| Crystal | Space group | Case | Theory | Remark | Calculated E_g [eV] | observed |
|---|---|---|---|---|---|---|
| TaTiC2 | Pmmn, #59 | - | SG4 | - | 0.00 | - |
| ordered SrTe0.2Se0.8 | I4/mmm, #139 | at 1 GPa | DFT (PBEsol) | - | 1.69 | - |
| HfNbCr4 | F-43m, #216 | - | MS-B86bl | - | 0.00 | - |
| YSeF | P63mc, #186 | - | DSH | - | 4.25 | - |
| Ti4C2GeZn | P-6m2, #187 | - | HSE06 hybrid DFT | - | 0.00 | - |
| MgHgZnTe3 | Cm, #8 | - | WC | - | 0.71 | - |
| Ti4ZnAlN2 | P-6m2, #187 | - | PBEsol+DMFT | - | 0.00 | - |
| Na2TlPSe4 | I-42m, #121 | at 4 GPa | r2SCAN meta-GGA | - | 2.14 | - |
| K2MgSiS4 | I-42m | - | DD-r2SCANH | - | 5.96 | - |
| ordered GaP0.2As0.8 | I-4m2, #119 | - | r2SCAN meta-GGA | - | 1.20 | GaP0.2As0.8 (alloy, F-43m): band gap = 1.65 eV (300 K, direct, electroreflectance) |
| BaPbF6 | R-3m, #166 | - | r2SCAN+SOC | - | 3.91 | - |
| Cs2PdH3Cl | Amm2, #38 | - | LC-ωPBE | - | 8.49 | - |
| Zr4CO3 | P2/m, #10 | - | HSE06 hybrid DFT | - | 0.00 | - |
| MgHgSnPbP4 | I-4, #82 | - | HISS+SOC | - | 1.20 | - |
| RbMgH2F | P4/mmm | +0.75% uniaxial strain along [110] | DFT (PBEsol) | - | 2.50 | - |
| LaCoAl5 | P4/mmm, #123 | at 1.5 GPa | HSE06 hybrid DFT | - | 0.00 | - |
| LuTi2TaO8 | I-4m2, #119 | - | mTASK | - | 3.78 | - |
| AgAu2TeSe3I | Cm, #8 | constrained to the AgAu2TeSe3Br lattice | HSE06 hybrid DFT | doubtful: it relaxed to a cell whose proportions differ from the given one's by over 8% | 1.69 | - |
| MgCd2ZnO4 | Amm2, #38 | - | r2SCAN+D4 | - | 0.84 | - |
| MgZnAl | P-62m | - | HSE06 hybrid DFT | - | 0.00 | - |
| ScGa2N3 | Imm2 | on the lattice of ScIn2N3 | DFT (PBEsol) | - | 1.45 | - |
| V2Ru2Co3Pt | Fmmm, #69 | - | HSE06 hybrid DFT | - | 0.00 | - |
| SiGe | I212121 | - | HSE06 hybrid DFT | - | 0.98 | Si0.5Ge0.5 (alloy, amorphous): optical gap = 1.45 eV (film, hydrogenated a-Si,Ge:H, about 50 at.% Ge, glow discharge, Tauc plot) |
| Y3Sc2AlN6 | C2/m | - | HSE06 hybrid DFT | - | 1.27 | - |